DFT results

Within r2SCAN+rVV10, the reaction O(surface) + F2(g) → 2 F(surface) + 1/2 O2(g) on α-quartz SiO2(0001) with 9.7 F per nm², after replacing 4.2 O per nm² by 2 F each (1.44 nm² cell) (remark: not checked against measurements) is found to have an avg. reaction energy, zero to current coverage of -3.99 eV.
The reaction HF(g) → HF(surface, split or whole) on (0001) surface of fluorinated α-Al2O3, 15.3 bridging fluorine atoms per nm², with a further 5.8 HF per nm² adsorbed (1.37 nm² surface cell) was studied in HSE06//r2SCAN+rVV10 (remark: not checked against measurements; a rebuilt layer, which a real surface needn't reach), where its avg. reaction energy, zero to current coverage equals -0.63 eV and its coverage-averaged reaction energy, 4.4 nm⁻² → this coverage equals -0.61 eV.
The reaction 1/2 Br2(g) → Br(surface) on clean (2×2) adatom-reconstructed Si(111) surface, with rest atoms, after uptake of 15.6 Br atoms/nm² (1.53 nm² surface cell) was studied in HSE06//r2SCAN+rVV10 (remark: r2SCAN+rVV10 missed its lab check on metals; a rebuilt layer, which a real surface needn't reach), where its avg. reaction energy, zero to current coverage equals -1.36 eV and its coverage-averaged reaction energy, 11.7 nm⁻² → this coverage equals -0.71 eV.
Within RPBE//r2SCAN+rVV10, the reaction H(surface) + HCl(g) → Cl(surface) + H2(g) on Ge(110) with one H on every top Ge atom after H→Cl exchange of 2.2 per nm² (1.36 nm² surface cell) (remark: r2SCAN+rVV10 missed its lab check on metals) is found to have an avg. reaction energy, zero to current coverage of -0.47 eV and a coverage-averaged reaction energy, 0.7 nm⁻² → this coverage of -0.45 eV.
The reaction H(surface) + 1/2 Cl2(g) → Cl(surface) + 1/2 H2(g) on 4H-SiC(0001):H (1 ML H on the top Si layer) after substitution of 1.0 H nm⁻² by Cl (0.98 nm² surface cell) was studied in rev-vdW-DF2//r2SCAN+rVV10 (remark: r2SCAN+rVV10 missed its lab check on metals; on the hexagonally stacked one of this polytype's two terraces), where its avg. reaction energy, zero to current coverage equals -1.81 eV.
Within r2SCAN+rVV10, the reaction Br(g) → Br(surface) on Mo(100) surface carrying 15.2 adsorbed bromine atoms per nm², with no termination before adsorption (0.79 nm² surface cell) (remark: this method missed its lab check; a rebuilt layer, which a real surface needn't reach; r2SCAN+rVV10's magnetism here may be an artefact) is found to have an avg. reaction energy, zero to current coverage of -3.13 eV.
Within HSE06//r2SCAN+rVV10, the reaction HF(g) → HF(surface, split or whole) on GaN (0001) face bearing NH3 on one in four first-layer Ga atoms and NH2 on all the others, once it has adsorbed 7.6 HF/nm² (1.05 nm² surface cell) (remark: not checked against measurements; the polar slab has an unscreened field) is found to have an avg. reaction energy, zero to current coverage of -1.24 eV and a coverage-averaged reaction energy, 5.7 nm⁻² → this coverage of -1.10 eV.
The reaction Br(g) → Br(surface) on Rh(111) surface carrying 8.0 adsorbed bromine atoms per nm², with no termination before adsorption (0.75 nm² surface cell) was studied in rev-vdW-DF2//r2SCAN+rVV10 (remark: r2SCAN+rVV10 missed its lab check; r2SCAN+rVV10's magnetism here may be an artefact), where its avg. reaction energy, zero to current coverage equals -2.86 eV.
Within rev-vdW-DF2//r2SCAN+rVV10, the reaction 1/2 H2(g) → H(surface) on initially bare GaAs(110), after adsorbing 1.5 H per nm² (1.35 nm² cell) (remark: r2SCAN+rVV10 missed its lab check on metals) is found to have an avg. reaction energy, zero to current coverage of 0.00 eV.
Within rev-vdW-DF2//r2SCAN+rVV10, the reaction 1/2 H2(g) → H(surface) on diamond(111), with one H on each top C atom, after adsorbing 2.3 H per nm² (0.88 nm² cell) (remark: r2SCAN+rVV10 missed its lab check on metals; a rebuilt layer, which a real surface needn't reach) is found to have an avg. reaction energy, zero to current coverage of 1.11 eV.
Within r2SCAN+rVV10, the reaction OH(surface) + 1/2 F2(g) → F(surface) + 1/2 O2(g) + 1/2 H2(g) on hydroxylated monoclinic ZrO2(001) with a bridging OH coverage of 7.5 per nm², in which 3.7 OH per nm² have been replaced by F (1.07 nm² surface cell) (remark: not checked against measurements) is found to have an avg. reaction energy, zero to current coverage of -0.81 eV.
The reaction O(surface) + 1/2 S2(g) → S(surface) + 1/2 O2(g) on initially bare tetragonal SrTiO3(001), TiO2-ended, after replacing 5.0 O per nm² by S (1.21 nm² surface cell) was studied in r2SCAN+rVV10 (remark: not checked against measurements; a rebuilt layer, which a real surface needn't reach), where its avg. reaction energy, zero to current coverage equals 1.68 eV.
The reaction Cl(g) → Cl(surface) on Ru(10-10) surface carrying 17.4 adsorbed chlorine atoms per nm², with no termination before adsorption (0.92 nm² surface cell) was studied in rev-vdW-DF2//r2SCAN+rVV10 (remark: r2SCAN+rVV10 missed its lab check; a rebuilt layer, which a real surface needn't reach; its electronic state is in doubt; r2SCAN+rVV10's magnetism here may be an artefact), where its avg. reaction energy, zero to current coverage equals -2.79 eV.
Within rev-vdW-DF2//r2SCAN+rVV10, the reaction O(surface) + 2 HF(g) → 2 F(surface) + H2O(g) on hexagonal La2O3(0001), clean at the outset, after O→F exchange of 0.8 O per nm² with 2 F per O removed (1.20 nm² surface cell) (remark: not checked against measurements) is found to have an avg. reaction energy, zero to current coverage of -2.19 eV.
Within RPBE//r2SCAN+rVV10, the reaction NH2(surface) + HBr(g) → Br(surface) + NH3(g) on AlN(10-10) passivated by one NH2 on each outermost Al and one H on each outermost N, after replacing 1.1 NH2 per nm² by Br (0.93 nm² surface cell) (remark: not checked against measurements) is found to have an avg. reaction energy, zero to current coverage of -0.86 eV.
Within rev-vdW-DF2//r2SCAN+rVV10, the reaction 1/2 I2(g) → I(surface) on Pt(111) surface carrying 7.5 adsorbed iodine atoms per nm², with no termination before adsorption (0.80 nm² surface cell) (remark: r2SCAN+rVV10 missed its lab check; a rebuilt layer, which a real surface needn't reach; r2SCAN+rVV10's magnetism here may be an artefact) is found to have a coverage-averaged reaction energy, 5.0 nm⁻² → this coverage of -0.55 eV.
Within rev-vdW-DF2//r2SCAN+rVV10, the reaction HBr(g) → Br(surface) + 1/2 H2(g) on restructured form of adsorbate-free C54-TiSi2(001) after adsorbing 7.7 Br per nm² (1.57 nm² surface cell) (remark: not checked against measurements; a rebuilt layer, which a real surface needn't reach) is found to have an avg. reaction energy, zero to current coverage of -1.55 eV.
Within rev-vdW-DF2//r2SCAN+rVV10, the reaction 1/2 Br2(g) → Br(surface) on Ag(111) surface carrying 1.2 adsorbed bromine atoms per nm², with no termination before adsorption (0.86 nm² surface cell) (remark: r2SCAN+rVV10 missed its lab check) is found to have an avg. reaction energy, zero to current coverage of -1.58 eV.
The reaction HF(g) → HF(surface, split or whole) on reconstructed clean β-Si3N4(0001) surface after adsorption of 2.7 HF molecules per nm² (1.50 nm² surface cell) was studied in HSE06//r2SCAN+rVV10 (remark: not checked against measurements; a rebuilt layer, which a real surface needn't reach; its edge-sharing tetrahedra may be unusually reactive), where its avg. reaction energy, zero to current coverage equals -4.00 eV and its coverage-averaged reaction energy, 1.3 nm⁻² → this coverage equals -3.85 eV.
Within r2SCAN+rVV10, the reaction N(g) → N(surface) on initially bare InP(110), after adsorbing 2.7 N per nm² (1.47 nm² cell) (remark: this method missed its lab check on metals; a rebuilt layer, which a real surface needn't reach) is found to have an avg. reaction energy, zero to current coverage of -4.73 eV.